Simulation summary

bare Ta(110), surface Ta atom (bonded to 10 Ta, and to C of the adsorbate; level with the adsorbate-free surface's top heavy atom) beside the adsorbed product of the step AlMe2* → AlMe* + Me* (earlier: AlMe3 monomer dissociates at its bond to Me), coverage 0.81 per nm² | r2SCAN ΔSCF on r2SCAN+rVV10 geometries (remark: its lab check passed, but had no case like this; the product may have lower forms) | binding energy of the Ta 4f7/2 photoemission line (zero at the Fermi level, calibrated using one measured line): 21.93 eV | Ta 4f7/2 core-level shift with respect to the substrate line: 0.36 eV | initial-state contribution to the Ta 4f7/2 core-level shift relative to the substrate peak: 0.46 eV | final-state contribution to the Ta 4f7/2 core-level shift relative to the substrate peak: -0.10 eV